Computed values

PET-OMat-S+D3(BJ) (machine-learned potential) gives a (0001) slab of alpha-quartz GeO<sub>2</sub> (P3<sub>1</sub>21) (5.6 Å thick layer) a γ<sub>surf</sub> of 1.75 J m⁻².